- KNO3 (R3m), -0.5% biaxial strain in the (10-10) plane: DFT-PBEsol lowest optical-branch frequency at the BZ center (negative for an imaginary mode) 96.49 cm-1
- zinc platinum gallium silicide Zn4Pt2GaSi (P-6m2): DFT-PBEsol lowest optical-branch frequency at the BZ center (negative for an imaginary mode) 46.62 cm-1, basal-plane resistivity due to electron-phonon scattering at 300 K 9.305 μΩ-cm, phonon-limited resistivity along the c axis at 300 K 71.59 μΩ-cm, e-ph coupling constant 0.306, electron mean free path at 300 K 14.69 nm
- La-Ru-Zn compound La3RuZn2 (P4/mmm), -2.4% biaxial strain in the (001) plane: DFT-PBEsol lowest optical-branch frequency at the BZ center (negative for an imaginary mode) 44.30 cm-1
- strontium platinum oxide SrPtO3 (P6_3mc): PBEsol+U lowest optical-branch frequency at the BZ center (negative for an imaginary mode) -139.8 cm-1